Simulation summary

Compound; Space group; Case; Theory; Result
CsLiCdS2; I-4m2; -; HSE06 hybrid DFT; theoretical energy gap 3.20 eV
tetragonal C3Hf2Ti; No. 139; lattice fixed to that of Hf2ZrC3; r2SCAN meta-GGA; "average DOS within approximately ±0.2 eV of the Fermi level 0.128 states/eV per atom; direction-averaged Drude plasma frequency 3.396 eV; in-plane Drude plasma frequency 3.340 eV; intraband plasma frequency ωp (E ∥ c) 3.504 eV; orientation-averaged ρλ product 28.15 10⁻¹⁶ Ω m²; in-plane ρλ product 29.25 10⁻¹⁶ Ω m²"
monoclinic AgKS4Zn3; No. 8; -; DFT-LDA; volume 20.3 Å^3/atom
GaWO4F; P4/nmm; -; PET-OMat-S (machine-learned potential); "elastic constant C44 44.69 GPa; max. Γ phonon freq. (computed cell) 962.8 1/cm; Voigt-Reuss-Hill Poisson ratio ν_VRH 0.268; polycrystalline P-wave velocity 4.845 km/s; shear sound speed (polycrystalline) 2.727 km/s; Debye temperature ΘD from the average sound velocity 375.7 K"